Simulation summary

| crystal | space group | case | functional | N(E) within ~0.2 eV of E$_F$ [states/eV per atom] | spin polarization P close to the Fermi level [%] | highest spin moment of any atom [μ_B] |
|---|---|---|---|---|---|---|
| NiAs-type MnSb | P63/mmc | (10-10) surface, 10.6 Å film | PBEsol | 0.558 | 5.77 | 3.371 |
| Co1 Fe2 Ni1 | P4/mmm, No. 123 | - | PBE | 1.228 | -74.97 | 2.761 |